When the reaction Ru(dmbd)(CO)3 → Ru(dmbd)(CO)2* + CO (Ru(dmbd)(CO)3 = tricarbonyl(2,3-dimethylbutadiene)ruthenium) on hydroxylated m-HfO2(-111) (2.3 terminal OH/nm², 2.3 bridging OH/nm²) (1.31 nm² surface unit cell, gas-phase pressure of 10 Pa) is calculated with transition-state theory on HSE06-D3(BJ)//r²SCAN+rVV10 (remark: r2SCAN+rVV10 missed its lab check on sticking probabilities; with estimated vibrations), the Arrhenius activation energy referenced to the adsorbed state at 250 °C is 1.49 eV, the log10 of the surface reaction rate constant relative to the adsorbed state, k in s⁻¹, T = 250 °C is -0.8, the log10 k_r (reverse reaction, k_r in s⁻¹) at 250 °C is 4.2 and the log10 of the probability of reaction per gas-surface collision at 250 °C is -9.9.